Within PBE+D3, a Se atom occupying an As lattice site in InAlAsSb in R3m (1 in 7) is found to have an energy of substitution of 0.1 eV. A Nb atom occupying a Mo lattice site in MoFe2B4 in Immm (1 in 5) was studied in MACE-MPA-0 (machine-learned potential), where its energy of substitution equals -0.8 eV.